Crystal & Space group & Method & 11 component of the elastic stiffness tensor in Voigt notation [GPa] & 12 component of the elastic stiffness tensor in Voigt notation [GPa] & 13 component of the elastic stiffness tensor in Voigt notation [GPa] & 22 component of the elastic stiffness tensor in Voigt notation [GPa] & 23 component of the elastic stiffness tensor in Voigt notation [GPa] & 33 component of the elastic stiffness tensor in Voigt notation [GPa] \\
\hline
LaMg2Pd & Cmcm & r2SCAN meta-GGA & 76.5 & 42.7 & 52.2 & 102 & 32.2 & 75.3 \\